Formula  Space group  System  Functional  Result  observed
nickel sulphide  R-3m  -  DFT-PBE  electronic density of states near the Fermi level (within about 0.4 eV) 0.680 states/eV per atom; largest on-site spin moment 0.410 μB  NiS (B8 (NiAs type), P63/mmc): ordered moment = 1.5 μB (for Ni, at 0 K)
SnGe(11-20) surface  R-3m  H-passivated thin film, t = 6.5 Å  DFT-PBEsol  VBM depth below vacuum 4.67 eV  -